Calculated properties

Task: estimate the DFT-r2SCAN result for a (114)-oriented TaFeSi2 surface (space group Immm).
Answer: specific surface energy 2.35 J/m^2